DFT results

NbNiPt (Pmmn) (2 + 2 superlattice) was studied in r²SCAN, where its ΔH_f equals -0.51 eV atom⁻¹.
ordered Cd0.5Hg0.5Se (P-4m2) (2 + 2 superlattice) was studied in r²SCAN (remark: doubtful: the gap is so narrow that the bands may be crossed or inverted), where its theoretical band gap E_g equals 0.11 eV.
Within SevenNet-l3i5 (machine-learned potential), LaLuK2F8 (P4/mmm) (1 + 1 superlattice) is found to have a G_Hill of 29.35 GPa, a VRH Young's modulus of 75.68 GPa, an elastic tensor component C11 of 120.9 GPa, an elastic tensor component C12 of 46.33 GPa, an elastic tensor component C13 of 29.56 GPa and an elastic tensor component C33 of 93.82 GPa.
Within PBEsol+DMFT, MgNbFe2 (Fm-3m) is found to have a highest long-lived on-site d-electron moment in the paramagnetic (PM) phase of 0.436 μB, a largest instantaneous d-electron local moment of 1.761 μB and a quasiparticle mass enhancement of 1.541.